{"compound": "orthorhombic Ba2SrTi3O9", "space_group": "Cmmm", "method": "PBEsol", "ΔHf [eV per atom]": -3.2}
{"compound": "monoclinic Mg2CdGe3O6", "space_group": "Cm", "method": "revPBE", "ΔHf [eV per atom]": -1.4}
{"compound": "monoclinic Li5CoMn2O8", "space_group": "C2", "method": "PBE+U", "ΔHf [eV per atom]": -2.1}
{"compound": "hexagonal Mn2P", "space_group": "P-62m", "method": "RPBE", "ΔHf [eV per atom]": -0.5}
{"compound": "ScAgS2", "space_group": "R3m", "method": "PBEsol", "ΔHf [eV per atom]": -1.3}
{"compound": "orthorhombic CuZnTe2", "space_group": "Pmc2_1", "method": "SevenNet-l3i5 (machine-learned potential)", "ΔHf [eV per atom]": -0.2}
{"compound": "tetragonal BaAl2HfO6", "space_group": "I-42m", "method": "PBEsol", "ΔHf [eV per atom]": -3.0}
{"compound": "InAlAsSb", "space_group": "Pm", "method": "PBE", "ΔHf [eV per atom]": -0.2}
{"compound": "monoclinic MnSiN2", "space_group": "Cm", "method": "SevenNet-0+D3(BJ) (machine-learned potential)", "ΔHf [eV per atom]": -0.6}
{"compound": "tetragonal CuInSn", "space_group": "I4mm", "method": "PET-OMat-S (machine-learned potential)", "ΔHf [eV per atom]": 0.1}
{"compound": "Mg2BiBr", "space_group": "R3m", "method": "PBE+D3(BJ)", "ΔHf [eV per atom]": -0.5}
{"compound": "Sn2Ge5C", "space_group": "R3m", "method": "r2SCAN+rVV10", "remark": "doubtful: it includes the strain energy of another functional's geometry", "ΔHf [eV per atom]": 0.3}